Computed values

[HSE06-D3(BJ)//r2SCAN+rVV10] α-cristobalite SiO₂(101) with single silanols (one OH per surface Si) at 4.9 per nm², reaction O-AlMeCl* + O3 → O-AlCl(CH2-OOOH)* (oxidant's insertion; following O-H* + AlMe2Cl → O-AlMeCl* + CH4; the grafted Al is bonded to one O and one OH of the surface), in-plane supercell area 1.63 nm² (remark: not checked against measurements): reactant adsorption energy (negative if bound) = -0.30 eV, reaction energy relative to the separated reactants = -2.14 eV, E_rxn at the most stable site found (product vs. separated reactants) = -2.31 eV